Computed values

HISS gives KHS (#160) a computed energy gap of 5.0 eV.

GGA-PBEsol predicts that ZnCu2Sc3 (#123) (+1% strain along the [110] axis, no transverse cell relaxation) has a near-Fermi-level density of states (DOS, window half-width ≈ 0.2 eV) of 0.751 states/eV per atom, a strain energy of 0.928 meV per atom and a uniaxial stress (tension positive) of 1.553 GPa.

BEEF-vdW predicts that ScZrP2 (P4/mmm) has an elastic modulus C13 of 37.91 GPa, an elastic modulus C33 of 275.0 GPa, an elastic modulus C44 of 53.43 GPa, a free-carrier plasma energy averaged over all directions of 5.120 eV, an intraband plasma frequency ωp (E ∥ ab) of 5.021 eV and a Drude plasma energy ħω_p along the c axis of 5.312 eV.

GGA-PBEsol predicts that ZnNiTi4 (#123) has an elastic modulus C33 of 151.2 GPa, an elastic modulus C44 of 88.18 GPa, a free-carrier plasma energy averaged over all directions of 3.292 eV, an intraband plasma frequency ωp (E ∥ ab) of 3.626 eV, a Drude plasma energy ħω_p along the c axis of 2.494 eV and an orientation-averaged ρλ product of 13.84 10⁻¹⁶ Ω m².

r²SCAN+D3(BJ) predicts that AlLiCs2F6 (#164) has a minimum optical phonon frequency ω_min at the Γ point (imaginary modes negative) of 51.63 cm^-1, an orientationally averaged electronic relative permittivity εr,∞ of 2.136, a zero-frequency electronic refractive index (directional average) of 1.462 and a double refraction (ne − no) of -0.014.

rVV10 gives Ge4AsP3Se4 (#1) a highest Gamma-point phonon wavenumber of the calculated cell of 384.1 cm^-1 and an alloy formation enthalpy from the C2/m parent compounds GeAsSe and GePSe of 3.313 meV per atom.

GGA-PBEsol gives Al3PtBa (#107) a formation energy of -0.6 eV atom⁻¹.

HSE06 predicts that Ga2AlGe (#123) has a minimum optical phonon frequency ω_min at the Γ point (imaginary modes negative) of -32.50 cm^-1.

r²SCAN+rVV10 gives TaS2 (#166) a near-Fermi-level density of states (DOS, window half-width ≈ 0.2 eV) of 0.505 states/eV per atom and a mean carrier speed at the Fermi energy of 5.306 10⁵ m/s.

GGA-PBEsol gives In2Ga2Sb3As (C2) a longitudinal wave speed cL in a polycrystal of 3.892 km s⁻¹, a polycrystalline transverse sound velocity of 2.171 km s⁻¹ and a Debye temperature from elastic constants of 232.1 K.

GGA-PBEsol predicts that YLiK2I6 (#146) (remark: doubtful) has a conduction-band effective mass of 1.79 m0.

vdW-DF2 predicts that Mg3SiO (Pm-3m) has a mean atomic volume of 15 Å³/atom.

r²SCAN predicts that Zn2PtSrSi (#107) has a phonon resistivity ρph perpendicular to c at T = 300 K of 20.82 μΩ cm, a phonon-limited resistivity along the c axis at 300 K of 10.91 μΩ cm, an EPC constant λ of 0.324 and an average distance an electron travels between collisions at 300 K of 11.99 nm.

r²SCAN gives HfLaSrBaO6 (#8) a formation energy of -3.2 eV atom⁻¹.

GGA-PBEsol predicts that W2VSi2Ge (Cmmm) (remark: without LO-TO splitting) has a highest Γ-point phonon frequency of 416 cm^-1.

GGA-PBEsol predicts that BiAuCs2 (#63) has a mean atomic volume of 42 Å³/atom.